Simulation summary

## Al2V2O7 (C2/c), (001) surface, 14.5 Å film
HISS results
electron affinity: 4.42 eV

## 6H-lead diiodide (P3m1, trigonal), two-dimensional crystal, 3 layers
PBE0@PBE results
electron affinity: 3.36 eV